First-principles data

compound & symmetry & case & method & remark & result \\
\hline
Al3As2Sb & I-4m2 & Ge substituting for Al (next to 4 As), 1 in 15 & PBE & doubtful: the moment doesn't fit the electron count, so bands are partly filled on this k-mesh & net spin magnetisation per cell 0.631 μ_B; largest atomic spin magnetic moment 0.100 μ_B \\
Ca2NH & P-3m1 & C substituting for N, 1 in 9 & RPBE+D3 & - & net spin magnetisation per cell 0.998 μ_B; largest atomic spin magnetic moment 0.321 μ_B \\
Li2ZrWO6 & R3 & Nb-for-W substitution (Nb_W), 1 of 4 replaced & PBEsol & - & net spin magnetisation per cell 1 μ_B; largest atomic spin magnetic moment 0.159 μ_B \\
Zr3PtS8 & R-3m & neutral O interstitial, 24-atom cell & PBEsol & - & net spin magnetisation per cell 1.926 μ_B; largest atomic spin magnetic moment 1.025 μ_B \\
Ba2LaTaO6 & R-3 & neutral interstitial Ta (Ta_i), periodic cell with 30 atoms & RPBE & - & net spin magnetisation per cell 1 μ_B; largest atomic spin magnetic moment 0.488 μ_B \\
ordered Al0.75In0.25P0.5Sb0.5 & P1 & neutral vacancy on the P sublattice (V_P) (next to 2 Al and 2 In), periodic cell with 32 atoms & PBE & doubtful & net spin magnetisation per cell 0.319 μ_B; largest atomic spin magnetic moment 0.021 μ_B \\
K3As & P63/mmc & Se substituting for As, 1 in 6 & PBEsol & doubtful: the moment doesn't fit the electron count, so bands are partly filled on this k-mesh & net spin magnetisation per cell 0.745 μ_B; largest atomic spin magnetic moment 0.015 μ_B \\
Al6PAs3Sb2 & Pmm2 & neutral vacancy on the Sb sublattice (V_Sb) (site 1 of 2), periodic cell with 24 atoms & WC & doubtful: the moment doesn't fit the electron count, so bands are partly filled on this k-mesh & net spin magnetisation per cell 0.852 μ_B; largest atomic spin magnetic moment 0.054 μ_B \\
cotunnite (lead(II) chloride) & Pnma & neutral vacancy on the Cl sublattice (V_Cl) (4-fold site), periodic cell with 24 atoms & PW91 & - & net spin magnetisation per cell 1 μ_B; largest atomic spin magnetic moment 0.167 μ_B \\
SbSI (antimony sulfide iodide) & Pnma & Te-for-I substitution (Te_I), doped with 12.5% tellurium & PBE+D3(BJ) & - & net spin magnetisation per cell 0.998 μ_B; largest atomic spin magnetic moment 0.337 μ_B \\
rutile-type calcium bromide & - & neutral Cu interstitial defect (Cu_i), periodic cell with 24 atoms & PBE & - & net spin magnetisation per cell 1 μ_B; largest atomic spin magnetic moment 0.719 μ_B \\
MnHfO3 & R3c & neutral Cu interstitial defect (Cu_i), periodic cell with 40 atoms & r2SCAN & - & net spin magnetisation per cell 1 μ_B; largest atomic spin magnetic moment 3.941 μ_B \\
ordered W0.75Mo0.25O3 & P4 & Nb-for-W substitution (Nb_W) (site 1 of 3), 1 of 6 replaced & r2SCAN & doubtful & net spin magnetisation per cell 0.352 μ_B; largest atomic spin magnetic moment 0.067 μ_B \\
VNiSi & F-43m & neutral vanadium on the Ni site, periodic cell with 24 atoms & PBE & - & net spin magnetisation per cell 2.673 μ_B; largest atomic spin magnetic moment 0.565 μ_B \\
ordered Sn0.25Si0.75C & P-43m & Ga-for-Sn substitution (Ga_Sn), 1 of 8 replaced & HSE06+D3(BJ) & doubtful & net spin magnetisation per cell 1 μ_B \\
In2Ga4As5Sb & P3m1 & Si-for-As substitution (Si_As) (site 3 of 5), doped with 6.67% silicon & PBEsol & doubtful: the moment doesn't fit the electron count, so bands are partly filled on this k-mesh & net spin magnetisation per cell 0.631 μ_B; largest atomic spin magnetic moment 0.045 μ_B \\